DFT results

Mo (space group Im-3m), Cu-F pair (Cu on Mo's site and F off-centre on a vacant Mo site), 108-site supercell, 2.58 Å apart, on lattice sites 2.73 Å apart, sharing 1 host neighbour, F beside 4 Mo
functional: PBEsol on rescaled r2SCAN geometries
remark: the same calculation in r2SCAN missed its lab check on indium's pairs in Cu and Ag; may include binding to the vacancy beside F; the interaction reaches far, so further shells and periodic images may matter
binding energy (positive if they attract): 0.533 eV

Ru (space group P63/mmc), F-F pair (F off-centre on a vacant Ru site), 96-site supercell
functional: r2SCAN
remark: this method missed its lab check on indium's pairs in Cu and Ag; may include binding to the vacancy beside F; the two sharing one site, which wasn't tried, may be lower
binding energy (of the most stable configuration found, positive if they attract): 1.528 eV